Calculated properties

formula & symmetry & method & lattice energy by CCSD(T) [kJ/mol] \\
\hline
POCl2F & Pnma & CCSD(T) & 45.4 \\